hydroxylated α-Al2O3(0001) (15.3 bridging OH/nm²), C atom (in a molecule with no bond to the surface; bonded to 2 H and 2 C; one of 2 alike) of intact adsorbed (benzene)(1,3-cyclohexadiene)ruthenium, coverage 0.73 per nm² by PBEsol ΔSCF on r2SCAN+rVV10 geometries (remark: not checked against measurements) → core-level C 1s binding-energy shift (relative to C bonded to 2 H and 2 C in gaseous Ru(C6H6)(chd)) -0.74 eV
amorphous InGaZnO4 generated with a cooling rate of 3 K/ps, O atom (neighbours Ga at 1.90 Å (which has 4 O), Ga at 1.92 Å (4 O), Zn at 1.98 Å (4 O), In at 2.39 Å (6 O)), defect-free, quenched sample 8, 1 eV broadening, energy scale calibrated to ZnO's measured peak by r2SCAN with half a core hole (remark: not checked against measurements; a learned potential made the glass) → oxygen K-edge photoabsorption cross section at peak 1 of 3 1.17 Mb, O K-edge XANES peak height (absolute cross section, 2nd of 3 peaks) 1.23 Mb, maximum cross-section of the 3rd of 3 peaks in the O K-edge absorption spectrum 1.31 Mb
amorphous oxide with a metal composition of In:Ga:Zn = 1:1:2, O atom (bonded to 4 Zn; 3.47 Å from the defect) at an O vacancy holding two H (charge 0; as two H on metals; the missing O was bonded to 2 In and 2 Zn; nearest metals Zn at 1.8 Å, In at 2.2 Å, In at 2.4 Å, Zn at 2.6 Å and Ga at 3.3 Å) by r²SCAN (remark: not checked against measurements; a learned potential made the glass; with the core hole its sign may differ) → initial-state ΔBE(O 1s) vs. the O mean in the defect-free film 0.31 eV, initial-state O 1s core-level binding energy shift relative to the same atom in the defect-free structure 0.05 eV
polar orthorhombic (Pca21) Hf0.75Zr0.25O2 with Sr on 3.12% of the cation sites and compensating vacancies on 1.56% of the O sites, stress-free, one quasi-random Hf23Zr8SrO63 cell, uniform polarization reversal through the tetragonal structure by r2SCAN+rVV10 (remark: not checked against measurements) → polarization switching barrier 66.2 meV per formula unit, energy of the switched state referenced to the as-built state, dopants staying on the same sites 29.3 meV per formula unit, spontaneous polarization Ps (half the switched charge along c) 49.1 μC/cm²
bare Mo(110), surface Mo atom (bonded to 10 Mo, and to Ta of the adsorbate; level with the adsorbate-free surface's top heavy atom) beside intact adsorbed Ta(NtBu)(NEt2)3, coverage 0.65 per nm² by r2SCAN ΔSCF on r2SCAN+rVV10 geometries (remark: its lab check passed, but had no case like this) → Mo 3d5/2 BE (vs. EF, one-point calibration to experiment) 227.56 eV, Mo 3d5/2 CLS relative to the substrate component -0.34 eV, Mo 3d5/2 core-level shift excluding final-state screening, relative to the same line of the substrate -0.35 eV, ΔBE_final(Mo 3d5/2) vs. substrate peak 0.01 eV
reaction SiH2I2* → SiH2I* + I* on Ni-terminated δ-Ni2Si(100) (axes b < a < c) precovered with 2.9 CH2CHCH2 per nm², 1.05 nm² cell by rev-vdW-DF2 (remark: not checked against measurements; the layer rearranges into a higher form than its reference, and a lower one may exist; it may split as it lands) → surface reaction energy ΔE, each adsorbate in its own cell -0.62 eV
dissociation of adsorbed N(CH3)2 into adsorbed CH3NCH2 and H on the C-covered, Al-terminated Al3Ti(110) surface (11.4 C nm⁻²), 1.4 nm² cell by optB88-vdW//rev-vdW-DF2 (remark: not checked against measurements; the surface itself rearranges; an adsorbed state may be short-lived; may include a further rebuilding of the surface) → surface reaction energy ΔE, each adsorbate in its own cell 0.37 eV
chlorine occupying an interior sulfur site in suspended monolayer TiS3 by r2SCAN+rVV10 → stable charge state at midgap Fermi level 1 e
amorphous indium gallium oxide with an atomic In:Ga ratio of 1:1, O atom (neighbours Ga at 1.84 Å (which has 4 O), In at 2.08 Å (5 O), In at 2.14 Å (5 O); 3.66 Å from the defect) at an O vacancy (charge +2; the missing O was bonded to 1 In and 2 Ga; nearest metals Ga at 1.7 Å, Ga at 1.8 Å, In at 2.1 Å, Ga at 2.9 Å and Ga at 3.2 Å) by r2SCAN with a full core hole (remark: such values missed their lab check; a learned potential made the glass; includes a lasting rearrangement of the glass) → O K-edge NEXAFS onset shift referenced to the same atom without the defect 0.61 eV, E_centroid(with defect) − E_centroid(without defect) for the same atom's O K-edge absorption -0.22 eV
diamond(111), with one H on each top C atom, C atom (in C6H18HfN3; bonded to 3 H and N; one of 6 alike) of the adsorbed product of the step C-H* + Hf(NMe2)4 → C-Hf(NMe2)3* + HNMe2, coverage 1.14 per nm² by PBEsol ΔSCF on r2SCAN+rVV10 geometries (remark: its lab check passed, but had no case like this; the product may have lower forms) → C 1s core ionization energy (relative to the vacuum level of the surface with no adsorbate, calibrated using one experimental peak) 290.28 eV, C 1s CLS relative to the substrate component 1.91 eV
amorphous oxide with a metal composition of In:Ga:Zn = 1:3:6, Zn atom (neighbours O at 1.98, 1.99, 2.07 and 2.30 Å; H at 1.65 Å; nearest metal Zn at 2.61 Å; 1.65 Å from the defect) at interstitial H (charge -1; as H on metal; nearest metals Zn at 1.7 Å, Zn at 1.7 Å, Ga at 2.9 Å, Zn at 3.1 Å and Ga at 3.4 Å) by LAK ΔSCF on r2SCAN geometries (remark: not checked against measurements; a learned potential made the glass; usually not the lowest form at this charge; without the cell's charged background, about 0.2 eV higher per unit of positive charge) → Zn 2p binding energy relative to the average for zinc in the defect-free film -0.20 eV
GaAlAs2 (P-4m2) with Se on 3.12% of the As sites (6.8×10²⁰ cm⁻³), ordered alloy, periodic array of neutral dopants, at the undoped r2SCAN lattice, no spin-orbit coupling by r²SCAN (remark: not checked against measurements) → M_rms·V_cell for dopant scattering of electrons (q = 1.11 Å⁻¹, states 0.00 eV from Ec) 63 eV Å³